Simulation summary

At the LAK on r2SCAN geometries level, an O atom (bonded to 3 Ga at 1.79 to 1.94 Å) in non-crystalline In-Ga oxide of metal composition In:Ga = 2:1 (defect-free, quenched sample 7) (remark: such values missed their lab check; a learned potential made the glass) shows a NQCC C_Q for ¹⁷O of 5.08 MHz.

According to LAK on r2SCAN geometries, an O atom (bonded to 1 In, 1 Ga and 1 Zn at 1.95 to 2.15 Å) in amorphous multicomponent oxide with In, Ga and Zn cations in a mole ratio of 3:2:1 (defect-free, quenched sample 4) (remark: such values missed their lab check; a learned potential made the glass) has a NQCC C_Q for ¹⁷O of 3.27 MHz.